Computed values

SevenNet-0 (machine-learned potential) run on RuO2 in P42/mnm, F substituting for O, 1 in 16 finished: substitution energy E_sub = -0.67 eV
LDA run on Zn2SeTe in R3m, Sb_Se defect, substitution level 1/7 (remark: doubtful) finished: total magnetization of the cell = 0.290 μ_B, highest spin moment of any atom = 0.076 μ_B